According to LAK on r2SCAN geometries, a Ga atom (bonded to 5 O; 2.95 Å from the defect) at an O vacancy with one H 4.0 Å away (charge -1; as H on metal; the missing O was bonded to 2 Ga and 2 Zn; the metals nearest to the vacant site are Ga at 1.3 Å, Zn at 1.8 Å, Zn at 2.1 Å, Zn at 3.2 Å and Zn at 3.4 Å) in amorphous Ga-Zn oxide (Ga:Zn = 1:1) (remark: such values missed their lab check; a learned potential made the glass; metals trap two of the electrons) has a quadrupole interaction constant C_Q of the ⁷¹Ga nucleus of 21.1 MHz.
According to r2SCAN meta-GGA, a Ga atom (bonded to 4 O; 2.76 Å from the defect) at interstitial H (charge -1; as a hydroxyl; nearest metals Ga at 2.4 Å, Ga at 2.5 Å, Ga at 2.8 Å, In at 2.9 Å and In at 3.2 Å) in a-InGaO (In:Ga = 1:2) (remark: such values missed their lab check; a learned potential made the glass; metals trap two of the electrons, and in HSE06 such forms are almost never as stable as charge +1; includes a lasting rearrangement of the glass) has a quadrupole interaction constant C_Q of the ⁷¹Ga nucleus of 19.4 MHz and an asymmetry parameter η of the electric field gradient tensor of 0.49.
According to r2SCAN with semicore states, a Ga atom (bonded to 4 O at 1.82 to 1.90 Å) (the 2nd highest in coupling of 3 such) in a-InGaO (In:Ga = 1:5) (defect-free, melt-quenched sample 8) (remark: such values missed their lab check; a learned potential made the glass) has a quadrupole interaction constant C_Q of the ⁷¹Ga nucleus of 21.6 MHz.
According to r2SCAN meta-GGA, a Ga atom (bonded to 4 O; 3.36 Å from the defect) at interstitial H (charge -1; as a hydroxyl; nearest metals Ga at 2.2 Å, Zn at 2.5 Å, Ga at 2.5 Å, Ga at 2.7 Å and Ga at 3.1 Å) in a-GaZnO (Ga:Zn = 5:1) (remark: such values missed their lab check; a learned potential made the glass; metals trap two of the electrons; includes a lasting rearrangement of the glass) has a quadrupole interaction constant C_Q of the ⁷¹Ga nucleus of 8.7 MHz and an asymmetry parameter η of the electric field gradient tensor of 0.18.
According to r2SCAN meta-GGA, a Ga atom (bonded to 4 O; 3.43 Å from the defect) at an O vacancy (charge 0; the missing O was bonded to 4 Zn; nearest metals Zn at 1.7 Å, Zn at 1.8 Å, Zn at 2.0 Å, Zn at 3.1 Å and Zn at 3.3 Å) in a-GaZnO (Ga:Zn = 1:2) (remark: such values missed their lab check; a learned potential made the glass) has a quadrupole interaction constant C_Q of the ⁷¹Ga nucleus of -12.9 MHz and an asymmetry parameter η of the electric field gradient tensor of 0.54.
At the LAK on r2SCAN geometries level, a Ga atom (bonded to 4 O; 2.80 Å from the defect) at interstitial H (charge -1; as a hydroxyl; nearest metals In at 2.6 Å, In at 2.6 Å, Ga at 2.8 Å, Ga at 2.9 Å and In at 2.9 Å) in a-InGaO (In:Ga = 2:1) (remark: such values missed their lab check; a learned potential made the glass; it may ionize in a larger cell; metals trap two of the electrons, and in HSE06 such forms are almost never as stable as charge +1; includes a lasting rearrangement of the glass) shows a quadrupole interaction constant C_Q of the ⁷¹Ga nucleus of -11.8 MHz.
According to r2SCAN meta-GGA, a Ga atom (bonded to 5 O; to 4 O without the defect; 3.72 Å from the defect) at an O vacancy holding one H (charge +1; as H on metal; the missing O was bonded to 3 Ga; nearest metals Ga at 1.7 Å, Ga at 2.1 Å, Ga at 2.3 Å, Ga at 3.3 Å and Ga at 3.3 Å) in amorphous-phase Ga2O3 (remark: such values missed their lab check; a learned potential made the glass) has a quadrupole interaction constant C_Q of the ⁷¹Ga nucleus of -17.9 MHz and an asymmetry parameter η of the electric field gradient tensor of 0.19.
According to HSE06 on r2SCAN geometries, a Ga atom (bonded to 4 O; 2.76 Å from the defect) at an O vacancy (charge +2; the missing O was bonded to 2 In, 1 Ga and 1 Zn; nearest metals In at 2.3 Å, Zn at 2.5 Å, Ga at 2.8 Å, In at 2.8 Å and Ga at 3.0 Å) in amorphous In-Ga-Zn oxide (In:Ga:Zn = 1:1:2) (remark: such values missed their lab check; a learned potential made the glass) has a quadrupole interaction constant C_Q of the ⁷¹Ga nucleus of 18.3 MHz.
According to HSE06 on r2SCAN geometries, a Ga atom (bonded to 4 O; 3.29 Å from the defect) at interstitial H (charge +1; as a hydroxyl; nearest metals Ga at 2.3 Å, Ga at 2.6 Å, In at 2.7 Å, Zn at 3.0 Å and Ga at 3.2 Å) in amorphous In-Ga-Zn oxide (In:Ga:Zn = 1:4:1) (remark: such values missed their lab check; a learned potential made the glass) has a quadrupole interaction constant C_Q of the ⁷¹Ga nucleus of -13.0 MHz.
According to LAK on r2SCAN geometries, a Ga atom (bonded to 4 O at 1.81 to 1.91 Å) in amorphous In-Ga-Zn oxide (In:Ga:Zn = 2:1:1) (defect-free, quenched sample 8) (remark: such values missed their lab check; a learned potential made the glass) has a quadrupole interaction constant C_Q of the ⁷¹Ga nucleus of -17.7 MHz.
At the HSE06 on r2SCAN geometries level, a Ga atom (bonded to 4 O; 2.89 Å from the defect) at an O vacancy holding one H (charge -1; as H on metal; the missing O was bonded to 1 Ga and 3 Zn; nearest metals Zn at 1.6 Å, Zn at 1.8 Å, Ga at 1.9 Å, Zn at 2.0 Å and In at 3.4 Å) in amorphous InGaZnO4 (remark: such values missed their lab check; a learned potential made the glass; metals trap two of the electrons, and in HSE06 such forms are almost never as stable as charge +1) shows a quadrupole interaction constant C_Q of the ⁷¹Ga nucleus of 17.3 MHz.
According to LAK on r2SCAN geometries, a Ga atom (bonded to 4 O and 1 H; to 4 O without the defect; 1.87 Å from the defect) at interstitial H (charge -1; as H on metal; nearest metals Zn at 1.6 Å, Ga at 1.9 Å, Ga at 2.9 Å, Ga at 2.9 Å and Ga at 3.0 Å) in a-GaZnO (Ga:Zn = 2:1) (remark: such values missed their lab check; a learned potential made the glass; usually not the lowest form at this charge) has a quadrupole interaction constant C_Q of the ⁷¹Ga nucleus of 12.8 MHz.